DFT results

With the study of doping limits (r2SCAN+rVV10, against HSE06's band edges), we obtain for Cu2ZnGeTeSe3 in Cm, No. 8 a p-type dopability limit above the valence band edge of -0.17 eV and a depth of the n-type pinning level below the bottom of the conduction band of 0.42 eV.
With the study of doping limits (r2SCAN, against HSE06's band edges), we obtain for SrGa2Te4 in I422 a p-type dopability limit above the valence band edge of 0.23 eV and a depth of the n-type pinning level below the bottom of the conduction band of -0.34 eV.